Simulation summary

SF4 adsorbed on hydroxylated monoclinic ZrO2(-111), with 4.5 bridging OH per nm², coverage 0.75 per nm², intact by HSE06-D3//r²SCAN+rVV10 (remark: not checked against measurements; at best metastable, as a reacted form is lower in r2SCAN+rVV10) → adsorption energy (negative if bound) -0.84 eV
Gd-doped tetragonal (P42/nmc) Hf0.5Zr0.5O2 with Gd on 6.25% of cation sites and compensating vacancies on 1.56% of O sites, unstressed, disorder represented by a single Hf15Zr15Gd2O63 quasirandom cell by DFT-LDA (remark: not checked against measurements) → shortest edge of the pseudocubic cell 5.040 Å, middle edge of the pseudocubic cell 5.057 Å, longest edge of the pseudocubic cell 5.088 Å
B in place of one Mo atom 2.3 Å below the Mo/Si-terminated tetragonal MoSi2(110) surface, B relaxes off the site by rev-vdW-DF2 (remark: this method missed its lab check on pure metals; metastable, as the impurity lies lower away from the site) → substitution energy (B taken from gaseous BH3 minus 3/2 H2, Mo returned to solid Mo) 3.20 eV
amorphous oxide of Ga and Zn in the atomic ratio 5:1, Ga atom (bonded to 3 O and 1 H; to 4 O without the defect; 1.84 Å from the defect) at an O vacancy holding two H (charge +2; as one H on metal and a hydroxyl; the missing O was bonded to 3 Ga; nearest metals Ga at 1.8 Å, Ga at 1.9 Å, Ga at 2.2 Å, Ga at 3.4 Å and Ga at 3.7 Å) by HSE06 on r²SCAN geometries (remark: such values missed their lab check; a learned potential made the glass) → quadrupole coupling C_Q of ⁷¹Ga 49.2 MHz
hexagonal ruthenium [P6_3/mmc], free-standing (10-10) slab, 1.88 nm thick,, film of 16 atomic layers, two Ru-terminated surfaces cut 0.78 Å above the underlying layer, conduction along [1-210] at 300 K, site-projected using atomic spheres by r2SCAN meta-GGA (remark: magnetic here, unlike the bulk, perhaps spuriously; functionals differ widely on its moments) → share of the ballistic conductance (layer 1 from the top) 8.1 %, share of the ballistic conductance (layer 2 from the top) 7.5 %, share of the ballistic conductance (layer 3 from the top) 6.5 %, share of the ballistic conductance (layer 4 from the top) 5.4 %, share of the ballistic conductance (layer 5 from the top) 5.7 %, share of the ballistic conductance (layer 6 from the top) 6.1 %
the aqueous equilibrium [Cd(H2O)7]²⁺ + C3H2O4²⁻ ⇌ [Cd(C3H2O4)(H2O)6] + H2O, ligand, in any protonation state: malonate by PBE0-D3(BJ)/SMD//B3LYP-D4 with 12 explicit outer waters (remark: the same calculation in ωB97M-V/SMD missed its lab check; the method's mean absolute error on like measurements is 2.2 log units) → log10 of the binding constant at 25 °C 3.1
P21/c ZrO2 co-doped with 6.25% Al and 6.25% Sc on the cation sublattice, charge-compensated by vacancies on 3.12% of O sites, unstressed, disorder represented by a single Zr28Al2Sc2O62 quasirandom cell by DFT-LDA → mean static permittivity (at fixed strain) 19.2, lowest principal static permittivity (at fixed strain) 16.3, middle principal static permittivity (at fixed strain) 19.8, highest principal static permittivity (at fixed strain) 21.6
electron-induced dipolar dissociation of gaseous CBr2I2 into I⁻ and CBr2I⁺ by ωB97M-V//ωB97X-D3(BJ) (remark: not checked against measurements) → thermochemical threshold energy at 0 K 6.34 eV